First-principles data

[LAK on r²SCAN geometries] amorphous InGaZnO4 (cooled at 3 K/ps), O atom (bonded to 1 In, 1 Ga and 2 Zn at 1.95 to 2.22 Å), defect-free, quenched sample 3 (remark: such values missed their lab check; a learned potential made the glass): ¹⁷O quadrupole coupling constant (C_Q) = 3.35 MHz
[r²SCAN+SOC + Boltzmann transport with a constant relaxation time] hexagonal Hf1 Ru1 Si1 [#189], DFT-r2SCAN optimised crystal structure (remark: the same calculation in r2SCAN missed its lab check on Hall coefficients for a constant mean free path; so anisotropic that a polycrystal's value can lie far from the mean): ordinary Hall effect (OHE) coefficient in a weak a-axis magnetic field at 295 K (negative for electrons) = -0.481 ×10⁻¹⁰ m³/C, low-field ordinary RH (295 K, H ∥ c) = -9.38 ×10⁻¹⁰ m³/C, orientationally averaged weak-field ordinary Hall coefficient at 295 K = -3.45 ×10⁻¹⁰ m³/C
[HSE06] germanium-I, F(i)–V(Ge) complex, at the measured lattice, charge -2, spin 1/2, about C1 symmetry, nucleus: Ge with 3 Ge at 2.46 to 2.52 Å and 1 F at 2.60 Å, with the most spin (remark: probably depends on the cell's size; sensitive to the k-mesh): Voronoi atomic spin population ρ = 0.224 electrons, s-projected spin magnetization within the atom's PAW sphere = 0.063 electrons, local p-channel spin population (PAW-sphere projection) = 0.091 electrons
[RPBE-D3//r²SCAN+rVV10] Ru(EtCp)2 adsorbed on hydroxylated monoclinic HfO2(-111), with 2.3 terminal OH and 2.3 bridging OH per nm², molecularly adsorbed at 0.76 per nm² (remark: not checked against measurements): E_slab+ads − E_slab − E_ads,free = -0.96 eV
[ωB97X-D3(BJ)] the transition state of the gas-phase silylation BCl3 + SiHCl3 → BCl2SiCl3 + HCl, singlet path: breaking B–Cl bond length = 2.10 Å, B-Cl Mayer bond order (breaking bond) = 0.68, breaking H–Si bond length = 1.91 Å, H-Si Mayer bond order (breaking bond) = 0.23, incipient B–Si bond distance = 2.14 Å, MBO of the forming B–Si bond = 0.64
[PBEsol + Kubo-Greenwood] ZrN [Fm-3m], randomly placed O atoms on N sites, 5.8 per 100 lattice sites, or 12% of the N sites, atoms at rest, averaged over directions (remark: not checked against measurements): ρ_res = 12.7 μΩ-cm, specific residual resistivity of the defects ρ0/c = 2.2 μΩ cm per % of sites
[r2SCAN] diamond cubic Si [Fd-3m], vacancy of Si next to interstitial Li, net spin 3 μB at charge 0 and 2 μB at charge -1 (remark: the spin is unsure; from an extrapolated curve; such barriers missed their lab check, and real ones can be far lower): classical barrier to electron trapping by the defect in charge state 0, from configuration-coordinate curves = 0.41 eV, classical activation energy for hole capture at charge -1, from the CC diagram = 0.30 eV
[r2SCAN] amorphous InGaZnO_x (In/Ga/Zn molar ratio 1/2/1), Ga atom (neighbours O at 1.82, 1.83 and 1.84 Å; nearest metal Zn at 2.79 Å; 1.87 Å from the defect) with the most spin in its sphere at an O vacancy (charge +1; the missing O was bonded to 1 In, 2 Ga and 1 Zn; nearest metals Ga at 1.9 Å, Zn at 2.0 Å, In at 2.3 Å, Ga at 2.5 Å and Ga at 3.1 Å) (remark: a learned potential made the glass; this form is never the stable one in HSE06): s-projected atomic spin population (PAW sphere) = 0.039 electrons, l = 1 projected spin population in the atom's PAW augmentation sphere = 0.058 electrons, atomic d spin population ρd within the PAW radius = 0.016 electrons